First-principles data

When SrInP (space group P-6m2) is calculated with PBE, the formation energy is -0.5 eV/atom. When In₂GaN₂As (space group P3m1) is calculated with PBEsol, the volume is 18 Å³/atom. We ran PBEsol on RuIr3Si8 (space group C2/m) and found that its density is 8.237 g/cm³, its mean distance to the nearest neighbour is 2.442 Å, its lattice constant a is 13.31 Å, its lattice constant b is 3.991 Å, its lattice constant c is 6.955 Å and its β of the conventional cell is 99.91 °. When ZrSb₂ (space group Fddd) (-1.5% biaxial strain parallel to (100)) is calculated with PBE (remark: doubtful), the energy relative to the unstrained cell is 5.779 meV/atom. We ran GW (G₀W₀@PBEsol) on Pb₂SnTiO₆ (space group Pmm2) (shear strain of +4.5% between the [100] and [010] directions) and found that its calculated smallest direct gap is 3.237 eV. We ran LDA on Hf₂CN (space group R-3m) and found that its density of states within about 0.2 eV of the Fermi level is 0.232 states/eV per atom and its mean Fermi velocity is 8.846 10⁵ m/s. We ran PBE+U on Gd₂Ru₅Ga₉ (space group I4/mmm) and found that its net magnetic moment is 0.0 μB/atom. We ran SevenNet-0 (machine-learned potential) on Mg3CdZn2O6 (space group Cm) (+2% biaxial strain in the (001) plane) and found that its volume is 13 Å³/atom. When TaPtS₂Se₂ (space group C2/m) is calculated with rVV10, the mean distance from the Ta site to its 6 nearest neighbours is 2.578 Å. When NiAuSn8 (space group C222) (+1.5% uniaxial strain along [001]) is calculated with PBE, the volume is 25 Å³/atom. When 2H-SiC (space group P6₃mc) is calculated with PBE+D4, the longitudinal speed of sound in a polycrystal is 12.17 km/s, the transverse speed of sound in a polycrystal is 7.750 km/s and the elastic Debye temperature is 1167 K. Measurements on SiC (3C, F-43m) find a Debye temperature of 1200 K. Measurements on SiC (phase not stated) find a longitudinal speed of sound of 12099 m/s (ceramic) and a transverse speed of sound of 7.52 km/s (ceramic, 293 K, sintered). We ran r2SCAN+rVV10 on CrMnBi₂ (space group P-3m1) and found that its density of states within about 0.2 eV of the Fermi level is 0.326 states/eV per atom, its mean Fermi velocity is 7.137 10⁵ m/s, its spin polarisation near the Fermi level is 60.17 % and its largest spin moment on one atom is 3.980 μB.